1. bare Mo(110), surface Mo atom (bonded to 10 Mo, and to N of the adsorbate; 0.1 Å above the adsorbate-free surface's top heavy atom; one of 3 alike) beside the adsorbed product of the step NMe2* → NMe* + CH3* (earlier: NMe2 is adsorbed alone), coverage 0.89 per nm²: RPBE ΔSCF on r²SCAN+rVV10 geometries (remark: its lab check passed, but had no case like this; the product may have lower forms) core-level Mo 3d5/2 binding energy (from the Fermi level, calibrated to one measured line) 227.84 eV, core-level Mo 3d5/2 binding-energy shift (relative to the substrate's own line) -0.06 eV